First-principles data

Q: What does DFT (r2SCAN) give for the (221) surface of Mg3Pt5 (space group Cmmm)?
A: The surface energy is 1.5 J/m2.

Task: estimate the DFT (r2SCAN) result for the (017) Nb₃B₄ surface (space group Immm).
Answer: surface energy 3.1 J/m2

Task: estimate the DFT (r2SCAN) result for the (101̄) La₂IrGe surface (space group P2₁/m).
Answer: surface energy 0.7 J/m2

Q: What does DFT (r2SCAN) give for the (102) surface of Ga2SiTe (space group I-42d)?
A: The surface energy is 0.7 J/m2.

Task: estimate the DFT (PBEsol) result for the (112̄4) surface plane of nickeline (nickel arsenide) (spin-unpolarized).
Answer: surface energy 1.1 J/m2

Q: What does DFT (r2SCAN) give for the (101̄) barium magnesium pyrophosphate surface (space group P2₁/c)?
A: The surface energy is 0.8 J/m2.

Q: What does DFT (r2SCAN) give for the (101) Mg₄NiPb surface (space group P4/nbm) (spin-unpolarized) (remark: perhaps lowered by a distortion)?
A: The surface energy is 0.7 J/m2.

Task: estimate the r²SCAN+rVV10 result for the (102) PbCu₂S₂ surface (space group Pnma) (remark: perhaps lowered by a distortion).
Answer: surface energy 0.5 J/m2

Task: estimate the DFT (r2SCAN) result for the (001) Na₂Se₂O₇ surface (space group P1̄).
Answer: surface energy 0.2 J/m2

Q: What does DFT (r2SCAN) give for the (0001) ilmenite-type zinc metatitanate surface (space group R3̄)?
A: The surface energy is 0.7 J/m2.

Q: What does DFT (r2SCAN) give for the (241) surface of La4Ge3Sb (space group Cmmm)?
A: The surface energy is 0.6 J/m2.

Q: What does DFT (r2SCAN) give for the (103) surface of LaCu2Sn2 (space group P4/nmm)?
A: The surface energy is 1.0 J/m2.

Q: What does DFT (r2SCAN) give for the (321) WMo₈ surface (space group I4/mmm)?
A: The surface energy is 3.3 J/m2.

Q: What does r²SCAN+D4 give for the (10-2) surface of Bi2AsS2 (space group P-1)?
A: The surface energy is 0.2 J/m2.

Q: What does r²SCAN+rVV10 give for the (001) Cu₂Ga₂Te₃Se surface (space group C2)?
A: The surface energy is 0.6 J/m2.

Task: estimate the DFT (r2SCAN) result for the (01-12) surface of LiGdZn2Ge2 (space group P-3m1).
Answer: surface energy 0.8 J/m2